Simulation summary

r²SCAN+rVV10 gives an N atom (in C2H6N; bonded to 2 C, and to 2 Hf of the surface) of the adsorbed product of the step SiMe3(NMe2) → SiMe3* + NMe2* on bare monoclinic HfO2(-111) (coverage 0.76 per nm²) (remark: the product may have lower forms) a shortest N–C bond of 1.47 angstrom, a longest N–C bond of 1.48 angstrom, a shortest adsorbate–surface N–Hf distance of 2.25 angstrom, a longest N–Hf(surf) bond length of 2.57 angstrom and a z coordinate relative to the highest non-hydrogen atom of the slab without adsorbate of 0.6 angstrom.
r²SCAN+rVV10 gives an N atom (in C8H26N4Sn; bonded to 2 C and Sn; one of 2 alike) of reacted Sn(NMe2)4 (turned into C8H26N4Sn (with H2 from the slab, on O)) on α-quartz SiO2(0001) with 9.7 geminal silanols per nm² (coverage 0.70 per nm²) (remark: other products may be lower) a shortest N–C bond of 1.44 angstrom, a longest N–C bond of 1.45 angstrom, a nitrogen–tin bond length of 2.01 angstrom and a z coordinate relative to the highest non-hydrogen atom of the slab without adsorbate of 3.0 angstrom.
r²SCAN+rVV10 gives an N atom (bonded to 2 C, and to Si of the surface) of intact adsorbed imidazole on Cl/Si(100)-(2×1) (1 ML, one Cl per dimer atom) (adsorbed at an areal density of 0.85/nm²) (remark: a bond of the surface opens) a shortest N–C bond of 1.33 angstrom, a longest N–C bond of 1.39 angstrom, a distance from adsorbate N to the bonded surface Si atom of 1.83 angstrom and a z coordinate relative to the highest non-hydrogen atom of the slab without adsorbate of -0.2 angstrom.
r²SCAN+rVV10 predicts that an N atom (in C6H19N3Si; bonded to 2 C and Si, and to Ir of the surface) of reacted SiH(NMe2)3 (rearranged) on Ir(111) with one fcc-bound O atom per four top-layer Ir atoms (2×2 periodicity) (adsorbed at an areal density of 0.98/nm²) (remark: other products may be lower) has a shortest N–C bond of 1.48 angstrom, a longest N–C bond of 1.50 angstrom, a nitrogen–silicon bond length of 1.80 angstrom, a distance from adsorbate N to the bonded surface Ir atom of 2.36 angstrom and a z coordinate relative to the highest non-hydrogen atom of the slab without adsorbate of 1.2 angstrom.
r²SCAN+rVV10 gives an N atom (bonded to 2 C and Zr, and to Ga of the surface) of intact adsorbed ZrCp(NMe2)3 on bare amorphous InGaZnO4 (coverage 0.86 per nm²) (remark: one small patch, and a learned potential made the glass; at best metastable, as a reacted form is lower) a shortest N–C bond of 1.47 angstrom, a longest N–C bond of 1.48 angstrom, a nitrogen–zirconium bond length of 2.38 angstrom, a distance from adsorbate N to the bonded surface Ga atom of 1.99 angstrom and a z coordinate relative to the highest non-hydrogen atom of the slab without adsorbate of -0.1 angstrom.
r²SCAN+rVV10 gives an N atom (bonded to 3 C and Ge) of gaseous bis(1-dimethylamino-2-methyl-2-propoxo)germanium (Ge(dmamp)2) (free molecule) a shortest N–C bond of 1.46 angstrom, a longest N–C bond of 1.47 angstrom and a nitrogen–germanium bond length of 2.29 angstrom.
r²SCAN+rVV10 gives an N atom (bonded to 2 C and Sn; one of 2 alike) of intact adsorbed Sn(NMe2)4 on pristine Ru(0001) (adsorbed at an areal density of 0.99/nm²) (remark: partly dissociated, with a bond stretched by over 18%; at best metastable, as a reacted form is lower) a shortest N–C bond of 1.44 angstrom, a longest N–C bond of 1.45 angstrom, a nitrogen–tin bond length of 2.07 angstrom and a z coordinate relative to the highest non-hydrogen atom of the slab without adsorbate of 3.8 angstrom.
r²SCAN+rVV10 gives an N atom (bonded to 2 C and Zr) of intact adsorbed Zr(NMe2)4 on bare TiN(100) (coverage 0.86 per nm²) a shortest N–C bond of 1.44 angstrom, a longest N–C bond of 1.45 angstrom, a nitrogen–zirconium bond length of 2.12 angstrom and a z coordinate relative to the highest non-hydrogen atom of the slab without adsorbate of 4.5 angstrom.
r²SCAN+rVV10 predicts that an N atom (bonded to 2 C and Si, and to Ru of the surface; one of 2 alike) of intact adsorbed SiH(NMe2)3 on bare RuAl(110) surface (adsorbed at an areal density of 1.00/nm²) (remark: at best metastable, as a reacted form is lower) has a shortest N–C bond of 1.48 angstrom, a longest N–C bond of 1.49 angstrom, a nitrogen–silicon bond length of 1.79 angstrom, a distance from adsorbate N to the bonded surface Ru atom of 2.32 angstrom and a z coordinate relative to the highest non-hydrogen atom of the slab without adsorbate of 2.5 angstrom.
r²SCAN+rVV10 predicts that an N atom (bonded to 2 C and Si, and to Si of the surface; one of 2 alike) of intact adsorbed SiMe2(NMe2)2 on bare CoSi2(111) slab whose topmost trilayer is Si–Co–Si (adsorbed at an areal density of 0.91/nm²) has a shortest N–C bond of 1.49 angstrom, a longest N–C bond of 1.50 angstrom, a nitrogen–silicon bond length of 1.83 angstrom, a distance from adsorbate N to the bonded surface Si atom of 2.11 angstrom and a z coordinate relative to the highest non-hydrogen atom of the slab without adsorbate of 2.1 angstrom.
r²SCAN+rVV10 gives an N atom (in C10H24MoN3; bonded to 2 C and Mo) of reacted Mo(NtBu)2(NMe2)2 (split into C10H24MoN3 (on Mo) and C2H6N (on Mo)) on pristine Mo(110) (adsorbed at an areal density of 0.65/nm²) (remark: other products may be lower) a shortest N–C bond of 1.44 angstrom, a longest N–C bond of 1.45 angstrom, a nitrogen–molybdenum bond length of 1.99 angstrom and a z coordinate relative to the highest non-hydrogen atom of the slab without adsorbate of 3.3 angstrom.
r²SCAN+rVV10 predicts that an N atom (in C12H30HfN3; bonded to 2 C and Hf; one of 3 alike) of the adsorbed product of the step O-H* + Hf(NEt2)4 → O-Hf(NEt2)3* + HNEt2 on hydroxylated alpha-phase Al2O3 (0001) with 15.3 × 10¹⁴ bridging OH groups per cm² (adsorbed at an areal density of 0.73/nm²) (remark: the product may have lower forms) has a shortest N–C bond of 1.45 angstrom, a longest N–C bond of 1.47 angstrom, a nitrogen–hafnium bond length of 2.07 angstrom and a z coordinate relative to the highest non-hydrogen atom of the slab without adsorbate of 3.1 angstrom.
r²SCAN+rVV10 gives an N atom (in C2H6N; bonded to 2 C, and to Si of the surface) of reacted Sn(NMe2)4 (split into C2H6NSn (on Si and Ti), 2 × C2H6N (on Ti) and C2H6N (on Si)) on TiSi2(001) (Strukturbericht C54, clean surface) (adsorbed at an areal density of 0.64/nm²) (remark: the thin slab distorts; the surface is metastable, as it has a lower form; other products may be lower) a shortest N–C bond of 1.44 angstrom, a longest N–C bond of 1.45 angstrom, a distance from adsorbate N to the bonded surface Si atom of 1.74 angstrom and a z coordinate relative to the highest non-hydrogen atom of the slab without adsorbate of 2.7 angstrom.
r²SCAN+rVV10 predicts that an N atom (in C6H18HfN3; bonded to 2 C and Hf) of the adsorbed product of the step Hf(NMe2)4 → Hf(NMe2)3* + NMe2* on bare GaN(10-10) surface (adsorbed at an areal density of 1.01/nm²) (remark: the product may have lower forms) has a shortest N–C bond of 1.44 angstrom, a longest N–C bond of 1.45 angstrom, a nitrogen–hafnium bond length of 2.07 angstrom and a z coordinate relative to the highest non-hydrogen atom of the slab without adsorbate of 3.6 angstrom.
r²SCAN+rVV10 predicts that an N atom (in C2H6N; bonded to 2 C, and to Al of the surface) of reacted SiMe2(NMe2)2 (split into C4H12NSi (on Al and N) and C2H6N (on Al)) on bare AlN(10-10) surface (adsorbed at an areal density of 1.08/nm²) (remark: other products may be lower) has a shortest N–C bond of 1.44 angstrom, a longest N–C bond of 1.45 angstrom, a distance from adsorbate N to the bonded surface Al atom of 1.84 angstrom and a z coordinate relative to the highest non-hydrogen atom of the slab without adsorbate of 1.9 angstrom.
r²SCAN+rVV10 gives an N atom (bonded to 2 C and Si, and to Rh of the surface; one of 2 alike) of intact adsorbed SiMe2(NMe2)2 on bare Rh(111) (coverage 1.01 per nm²) a shortest N–C bond of 1.48 angstrom, a longest N–C bond of 1.49 angstrom, a nitrogen–silicon bond length of 1.80 angstrom, a distance from adsorbate N to the bonded surface Rh atom of 2.23 angstrom and a z coordinate relative to the highest non-hydrogen atom of the slab without adsorbate of 2.4 angstrom.
r²SCAN+rVV10 predicts that an N atom (in C6H18N3Zr; bonded to 2 C and Zr) of the adsorbed product of the step O-H* + Zr(NMe2)4 → O-Zr(NMe2)3* + HNMe2 on monoclinic ZrO2(-111) hydroxylated to 4.5 bridged OH groups/nm² (adsorbed at an areal density of 0.75/nm²) (remark: the product may have lower forms) has a shortest N–C bond of 1.44 angstrom, a longest N–C bond of 1.45 angstrom, a nitrogen–zirconium bond length of 2.09 angstrom and a z coordinate relative to the highest non-hydrogen atom of the slab without adsorbate of 3.3 angstrom.